Computed values

* Y2Mn2GaSi (#99): DFT (PBE) maximum local magnetic moment 2.88 Bohr magnetons, Js 0.00 T, abs(P(EF)) 0.0 %, FM stabilisation energy against the most favourable competing order -11 meV per magnetic atom